DFT results

At the PBEsol level, HfZrIr2Co2In2 (P-4m2, no. 115) (biaxially strained by -1.6% in the (001) plane) shows an a of 4.411 Å, a cell length c of 6.495 Å, a volumetric mass density of 13.16 g cm⁻³, a nearest-neighbor distance averaged over all atoms of 2.733 Å, a minimum first-shell coordination distance d_min of In of 2.728 Å and a maximum distance from In to its first-shell neighbors of 2.750 Å.